First-principles data

| Crystal | System | Method | Remark | Isotropic ²⁹Si hyperfine parameter A_iso [MHz] | Axial component b of the ²⁹Si hyperfine tensor (A∥ = a + 2b) [MHz] |
|---|---|---|---|---|---|
| elemental silicon-I | Au–H defect pair (Au_Si–H_i), charge 0, spin 1, about Cs symmetry, nucleus: Si with 4 Si at 2.36 Å, 5.97 Å from the atom with the most spin, mean of 2 alike | DD-PBE0 on HSE06 geometries | the ground state is unsure; the isotropic part lacks core polarization | -10.5 | -2.34 |